First-principles data

- Cs2RbPa3S8 (P1): r2SCAN+rVV10 computed electronic band gap 0.0 eV
- thallium neodymium dysprosium telluride Tl3Nd2DyTe6 (C2/m, #12): HSE06 hybrid DFT (remark: 4f levels left out) computed electronic band gap 0.9 eV
- sodium magnesium manganese oxide Na2MgMnO4 (P2/m, #10): r2SCAN+U computed electronic band gap 1.7 eV
- C15H17N3O (P-1, #2): HSE06 hybrid DFT computed electronic band gap 3.6 eV
- C9H11IO3 (P-1, #2): r2SCAN+rVV10 computed electronic band gap 4.1 eV
- ZrGe2O6 (C2/c, #15): HSE06 hybrid DFT computed electronic band gap 6.0 eV
- V-Pd compound V3Pd (Cmmm, #65): r2SCAN meta-GGA computed electronic band gap 0.0 eV; vs measured: V3Pd (A15, Pm-3n): band gap 0 eV (a metal, no gap)
- MnIBr2 (Cm, #8): HSE06 hybrid DFT computed electronic band gap 0.0 eV
- BaEuAu2As2 (P-3m1): HSE06 hybrid DFT computed electronic band gap 0.0 eV
- potassium thallium copper bromide K2TlCuBr5 (Cmc2_1, #36): r2SCAN+U+rVV10 computed electronic band gap 0.1 eV
- SrCaPI (R3m, #160): HSE06 hybrid DFT computed electronic band gap 2.3 eV
- ordered Sn0.75Ge0.25Te (R3m, #160): HSE06 hybrid DFT computed electronic band gap 0.3 eV
- NiSeO4 (nickel selenate) (Pmn2_1, #31): r2SCAN+U computed electronic band gap 3.5 eV
- bismuth gallium sulfide BiGaS3 (Ama2, #40): HSE06 hybrid DFT computed electronic band gap 2.4 eV
- cobalt palladium sulfide Co4PdS8 (C2/m, #12): HSE06 hybrid DFT computed electronic band gap 0.0 eV
- AgCu2TeSe (P21/m): HSE06 hybrid DFT computed electronic band gap 0.0 eV